Simulation summary

crystal	space group	method	result
RbHgUCl6	P-31c	r²SCAN+rVV10	magnetic moment 0.00 μ_B/atom
LaPd3Sn2	C2/m	r²SCAN	average Bader charge of La 1.58 e; average Bader charge of Pd -0.65 e; average Bader charge of Sn 0.19 e
Sc6O	Pnma	r²SCAN	magnetic moment 0.00 μ_B/atom
LaIrSiN	P4/nmm	r²SCAN	per-atom electron population of the occupied Si(3p) states 2.3; band center ε_3p − EF of occupied Si states -4.76 eV; per-atom electron population of the occupied N(2p) states 4.1; band center ε_2p − EF of occupied N states -3.71 eV